Calculated properties

Crystal & System & Functional & Remark & Result \\
\hline
V_O+H complex in a-GaZnO with Ga:Zn = 1:2 & mean across sites & DD-PBE0 & a learned potential made the glass; not checked against measurements & reaction energy per H for filling the vacancy from H2 gas (negative = favorable), charge state 0 when empty and +1 when filled, Fermi level at the CBM 0.39 eV; reaction energy per H for filling the vacancy from H2 gas (negative = favorable), charge state +2 when empty and +1 when filled, Fermi level at the CBM -1.66 eV \\
an O vacancy holding one H in amorphous In-Ga oxide (In:Ga = 1:2) & mean over 5 sites with 3 Ga around the site & HSE06 & a learned potential made the glass; not checked against measurements & reaction energy per H for filling the vacancy from H2 gas (negative = favorable), charge state 0 when empty and +1 when filled, Fermi level at the CBM -0.48 eV; reaction energy per H for filling the vacancy from H2 gas (negative = favorable), charge state +2 when empty and +1 when filled, Fermi level at the CBM -0.51 eV \\
V_O+H complex in a-GaZnO with Ga:Zn = 5:1 & average of 4 sites, each surrounded by 2 Ga + 1 Zn & HSE06 & a learned potential made the glass; not checked against measurements & reaction energy per H for filling the vacancy from H2 gas (negative = favorable), charge state 0 when empty and +1 when filled, Fermi level at the CBM 0.56 eV; reaction energy per H for filling the vacancy from H2 gas (negative = favorable), charge state +2 when empty and +1 when filled, Fermi level at the CBM -1.04 eV \\
one H trapped in an O vacancy in amorphous InGaZnO4 & average of 3 sites, each surrounded by 1 Ga + 2 Zn & HSE06 & a learned potential made the glass; not checked against measurements & reaction energy per H for filling the vacancy from H2 gas (negative = favorable), charge state 0 when empty and +1 when filled, Fermi level at the CBM -0.77 eV; reaction energy per H for filling the vacancy from H2 gas (negative = favorable), charge state +2 when empty and +1 when filled, Fermi level at the CBM -0.30 eV \\
hydrogen-occupied oxygen vacancy (one H) in a-In-Sn-Zn-O, metal atomic ratio In:Sn:Zn = 3:1:2 & mean across sites & DD-PBE0 & a learned potential made the glass; not checked against measurements & reaction energy per H for filling the vacancy from H2 gas (negative = favorable), charge state 0 when empty and +1 when filled, Fermi level at the CBM -0.30 eV; reaction energy per H for filling the vacancy from H2 gas (negative = favorable), charge state +2 when empty and +1 when filled, Fermi level at the CBM -0.28 eV \\
V_O+2H complex in a-InGaZnO (In:Ga:Zn = 1:3:2) & mean across sites & r2SCAN & a learned potential made the glass; not checked against measurements & reaction energy per H for filling the vacancy from H2 gas (negative = favorable), charge state 0 when empty and 0 when filled, Fermi level at the CBM 0.23 eV; reaction energy per H for filling the vacancy from H2 gas (negative = favorable), charge state +2 when empty and 0 when filled, Fermi level at the CBM 0.20 eV \\
hydrogen-occupied oxygen vacancy (one H) in a-In-Ga-Zn-O, metal atomic ratio In:Ga:Zn = 2:1:1 & mean over 3 sites with 1 In + 1 Ga + 1 Zn around the site & HSE06 & a learned potential made the glass; not checked against measurements & reaction energy per H for filling the vacancy from H2 gas (negative = favorable), charge state 0 when empty and +1 when filled, Fermi level at the CBM -0.53 eV; reaction energy per H for filling the vacancy from H2 gas (negative = favorable), charge state +2 when empty and +1 when filled, Fermi level at the CBM -0.68 eV \\
hydrogen-occupied oxygen vacancy (one H) in a-In-Ga-Zn-O, metal atomic ratio In:Ga:Zn = 1:3:6 & mean across sites & HISS & a learned potential made the glass; not checked against measurements & reaction energy per H for filling the vacancy from H2 gas (negative = favorable), charge state 0 when empty and +1 when filled, Fermi level at the CBM -0.15 eV; reaction energy per H for filling the vacancy from H2 gas (negative = favorable), charge state +2 when empty and +1 when filled, Fermi level at the CBM -1.09 eV \\
hydrogen-occupied oxygen vacancy (one H) in a-In-Ga-Zn-O, metal atomic ratio In:Ga:Zn = 5:1:6 & mean across sites & DD-PBE0 & a learned potential made the glass; not checked against measurements & reaction energy per H for filling the vacancy from H2 gas (negative = favorable), charge state 0 when empty and +1 when filled, Fermi level at the CBM -0.20 eV; reaction energy per H for filling the vacancy from H2 gas (negative = favorable), charge state +2 when empty and +1 when filled, Fermi level at the CBM -0.55 eV \\
two H at a single O vacancy site in amorphous In Zn oxide with In and Zn in the atomic ratio 1:5 & mean across sites & HSE06 (relaxed in HSE06) & a learned potential made the glass; not checked against measurements & reaction energy per H for filling the vacancy from H2 gas (negative = favorable), charge state 0 when empty and 0 when filled, Fermi level at the CBM 0.01 eV; reaction energy per H for filling the vacancy from H2 gas (negative = favorable), charge state +2 when empty and 0 when filled, Fermi level at the CBM 0.13 eV \\
two H at a single O vacancy site in amorphous In Ga oxide with In and Ga in the atomic ratio 3:1 & mean across sites & DD-PBE0 & a learned potential made the glass; not checked against measurements & reaction energy per H for filling the vacancy from H2 gas (negative = favorable), charge state 0 when empty and 0 when filled, Fermi level at the CBM 0.17 eV; reaction energy per H for filling the vacancy from H2 gas (negative = favorable), charge state +2 when empty and 0 when filled, Fermi level at the CBM 0.25 eV \\
V_O+2H complex in a-InGaZnO (In:Ga:Zn = 10:1:1) & mean across sites & HISS & a learned potential made the glass; not checked against measurements & reaction energy per H for filling the vacancy from H2 gas (negative = favorable), charge state 0 when empty and 0 when filled, Fermi level at the CBM 0.12 eV; reaction energy per H for filling the vacancy from H2 gas (negative = favorable), charge state +2 when empty and 0 when filled, Fermi level at the CBM 0.05 eV \\